Computed values

Nd4Si2O7S3 (space group I41/amd); r2SCAN (remark: 4f levels left out); calculated band gap 3.04 eV
monoclinic SrVHTeO$_6$ (space group P2$_1$/c, no. 14); HSE06; calculated band gap 4.67 eV
triclinic Sc(OH)I$_2$·5H$_2$O (space group P$\bar{1}$, no. 2); HSE06; calculated band gap 4.80 eV
Ca2ScTcO6 (space group P21/c); HSE06; calculated band gap 1.30 eV
Au2RuCl6 (gold ruthenium chloride) (space group C2/c, #15); r²SCAN+rVV10; calculated band gap 0.00 eV
triclinic Zn$_4$NiSe$_5$ (space group P1, no. 1); r2SCAN; calculated band gap 0.46 eV
tetragonal GaNbVO$_6$ (space group P4$_2$nm, no. 102); HSE06; calculated band gap 3.02 eV
orthorhombic RbAuO$_2$ (space group Cmcm, no. 63); GW (G₀W₀@r²SCAN); calculated band gap 4.09 eV
trigonal CsInSnCl$_6$ (space group P312, no. 149); HSE06; calculated band gap 3.79 eV
Pd2Te3 (space group P-3m1); HSE06; calculated band gap 0.00 eV
Cs2Rb3Cl5 (space group C2/m); HSE06; calculated band gap 5.93 eV
orthorhombic Ti$_2$NiPd$_6$ (space group Fmmm, no. 69); r2SCAN; calculated band gap 0.00 eV